Computed values

1. two-atom system of uncharged K and Te in free space, lowest state found, a positive value means Te is the positive end of the dipole: scalar-relativistic r2SCAN dipole moment (0.6 Å apart) -2.75 D, dipole moment (0.7 Å apart) -0.87 D, dipole moment (0.8 Å apart) -1.69 D, dipole moment (0.9 Å apart) -3.52 D, dipole moment (1 Å apart) -4.06 D, dipole moment (1.1 Å apart) -4.22 D
2. zincblende Si₀.₅Ge₀.₅ (F-43m), interstitial carbon atom, an ordered alloy, charge -1, Cs symmetry, local vibrational mode: the 2nd highest of 3, mainly a stretch of Ge-C: r2SCAN meta-GGA share of the mode's kinetic energy (on the defect's C) 0.84, share of the mode's kinetic energy (on a Ge 1.87 Å from the defect's C) 0.08, share of the mode's kinetic energy (on a Si 1.78 Å from the defect's C) 0.06, angle of the motion from a ⟨100⟩ direction (for the defect's C) 4 degrees